Computed values

According to r2SCAN+rVV10, Pm-3m SrMnO3(111) on Fdd2 PtF4(010) has a minimum interfacial distance of 1.96 Å.
According to r2SCAN+rVV10, a CoSi (100) (P213)/BaBr2 (100) (Pnma) stack has a minimum interfacial distance of 2.41 Å and an interfacial dipole energy of -0.143 eV.
According to r2SCAN+rVV10, a ZrH2 (101) (I4/mmm)/As2Se3 (010) (P21/c) stack has a minimum interfacial distance of 2.31 Å and an interfacial dipole energy of -1.33 eV.
According to r2SCAN+rVV10, P63/mmc Ta4AlC3(0001) on P3121 Te(10-10) has a minimum interfacial distance of 2.69 Å and an interfacial dipole energy of 0.372 eV.